When a (100)-oriented surface of Pd2 Pt2 Sn1 (C2/m, No. 12) (t_film = 9.4 Å) is calculated with r²SCAN, the average nearest-neighbour interatomic distance is 2.713 Å, the extent of the slab's atomic coordinates along the surface normal is 8.427 Å and the shortest interatomic distance d_min is 2.692 Å.

We ran HSE on a (100)-oriented surface of Sr1 Te3 (P-421m, No. 113) (t_film = 11.6 Å) and found that its calculated lowest direct bandgap is 1.505 eV.

When a (100)-oriented surface of Co3 Si1 (Pmmn, No. 59) (t_film = 4.0 Å) is calculated with GGA-PBEsol, the net spin moment is 0.97 μ_B/atom.

We ran PET-OMat-S (machine-learned potential) on ordered Ga0.4Al0.6P (Cm, No. 8) and found that its V/N is 20.9 A^3/atom.

We ran GGA-PBEsol on Cu1 Sb1 Sr1 (P63/mmc, No. 194) and found that its E_f is -0.71 eV/atom.

When a (110)-oriented surface of Cu1 La4 Zn1 (P4/mmm, No. 123) (t_film = 7.9 Å) is calculated with GGA-PBEsol, the electron work function is 2.92 eV.

When La replacing Ca in Ca1 P2 Pd4 (P42/mnm, No. 136) (site fraction 1/4) is calculated with N12, the density of states within about 0.4 eV of the Fermi energy is 0.535 states/eV per atom.

When Co2 Cu5 (C2/m, No. 12) is calculated with HSE12s, the density of states within about 0.2 eV of the Fermi energy is 0.243 states/eV per atom, the near-EF spin polarization is -11.56 % and the highest spin moment of any atom is 2.018 μB.

When a neutral F vacancy in Cl2 F2 Pd1 Rb2 (Pmm2, No. 25) (28-atom supercell) is calculated with GGA-PBEsol, the total spin magnetic moment of the cell is 1 μB and the highest spin moment of any atom is 0.478 μB.

We ran optPBE-vdW on a sheet of Cu2MoSe4 (P-42m) (2 layers) and found that its electron affinity is 4.48 eV.

When Cu2 Yb1 (P63/mmc, No. 194) is calculated with r²SCAN (remark: doubtful), the cell length a is 5.174 Å.

We ran GGA-PBEsol on C replacing Si in rutile-type silica (site fraction 1/16) and found that its substitution energy is 8.64 eV.